Computed values

According to HISS+SOC, LiMgPt₂Sc₂ (P-1) has a volume of 18 Å³/atom.
According to PBEsol, NiPt₂Te₆ (R-3) has a bulk modulus of 66 GPa.
According to PET-OMat-S (machine-learned potential), Al₃Co₄Si (P4/mmm) (remark: without LO-TO splitting) has a highest zone-center phonon of 394 cm-1.
According to HSE06, C₂TiZr (R-3m) has a density of states within about 0.2 eV of the Fermi level of 0.105 states/eV per atom.